[MS2] InAl2NAs2 (I-4m2), (001)-plane biaxial strain: +3%, cell clamped out of plane: ΔE vs. the undeformed cell = 21.94 meV atom⁻¹, ⟨σ∥⟩ (tension positive) = 5.892 GPa
[PBEsol] NaMgTeI (P3m1): volume = 33.2 Å³ per atom
[HSE06] Pd4Zn2AgSn (P4/mmm): formation energy = -0.57 eV per atom
[r²SCAN] orthorhombic OsB2: maximum first-shell B–neighbour separation r_max = 1.902 Å
[MACE-MPA-0+D3(BJ) (machine-learned potential)] Ga2GeSe (I-42d), at 6 GPa: lowest optical phonon frequency at Γ (imaginary shown as negative) = 22.48 cm⁻¹
[PET-OMat-S (machine-learned potential)] TaPt8 (I4/mmm), uniaxial strain ε = +1.6% along [100]: lowest optical phonon frequency at Γ (imaginary shown as negative) = 82.44 cm⁻¹
[HSE06] BaAgSeF (P4/nmm), uniaxial strain ε = +2% along [100]: lowest optical phonon frequency at Γ (imaginary shown as negative) = 47.47 cm⁻¹
[MS-PBEl] NbRh3Ga2 (P4/mmm): formation energy = -0.71 eV per atom
[PET-OMat-S (machine-learned potential)] Ca2AuZn3 (Cm): formation energy = -0.47 eV per atom
[PET-MAD-S 1.6 (machine-learned potential)] ordered Cs1.5Rb0.5AuP (Pm), (001)-plane biaxial strain: -3%: volume = 33.4 Å³ per atom
[PBEsol] Tl2In3Cl2Br3 (Cm) (remark: doubtful): εs = 27.5
[HSE06] Al4AsS3 (I4/mmm), uniaxial ε_[001] = +3.6%, ε⊥ = 0: lowest optical phonon frequency at Γ (imaginary shown as negative) = -124.1 cm⁻¹